When the reaction CHCCH* → CHC* + CH* on Ni/Si-terminated NiSi(111) precovered with 13.0 O per nm² (1.16 nm² cell) is calculated with optB88-vdW//rev-vdW-DF2 (remark: the same calculation in rev-vdW-DF2 missed its lab check on clean surfaces' barriers; the layer has a lower arrangement that the search missed; the barrier may be too high, as the path starts above the reactants' lowest state; the surface itself rearranges; counts from the reactant's rearranged layer; the top may be too high, as its layer is in a higher form than the reactant's; may include a further rebuilding of the surface), the TS energy shift, covered minus clean surface, gas-referenced is 0.58 eV.
We ran harmonic transition-state theory on rev-vdW-DF2 on the surface reaction NH3* + I* → NH2* + HI* on the Al-terminated Ni2Al3(10-11) surface (remark: this method missed its lab check on barriers; the path's real top is probably higher; only an estimate, as no saddle converged) and found that its log10 of the forward rate constant in s⁻¹ at 200 °C, per site at unit coverages is -6.1, its log10 of the forward rate constant in s⁻¹ at 300 °C, per site at unit coverages is -2.7, its log10 of the forward rate constant in s⁻¹ at 400 °C, per site at unit coverages is -0.2 and its log10 of the reverse rate constant in s⁻¹ at 300 °C, per site at unit coverages is 7.7.
We ran optB86b-vdW on r²SCAN geometries on dissolved Rh in TiSi2 (space group Cmcm) (rich limits set by the pure elements or spontaneous vacancies, ignoring other compounds) (remark: the same calculation in r2SCAN missed its lab check) and found that its equilibrium Ea for Ti-vacancy-assisted diffusion from the ground-state site, Ti-rich is 10.08 eV, its Q (V_Si mechanism, equilibrium, Ti-rich, from the most stable site) is 1.26 eV, its Q (V_Ti mechanism, equilibrium, Si-rich, from the most stable site) is 5.84 eV and its equilibrium Ea for Si-vacancy-assisted diffusion from the ground-state site, Si-rich is 2.11 eV.
When the decomposition of SiH3CH3* to SiH2CH3* + H* over silicon-terminated NbSi2(10-12) with preadsorbed fluorine (16.3 atoms/nm²) (1.53 nm² of surface per periodic cell) is calculated with harmonic transition-state theory on RPBE//rev-vdW-DF2 (remark: the layer has a lower arrangement that the search missed; the surface itself rearranges; the layer rearranges into a higher form than its reference, and a lower one may exist; may include a further rebuilding of the surface), the log10(reaction probability per collision from the gas) at 300 °C, site blocking by the layer ignored is -24.9.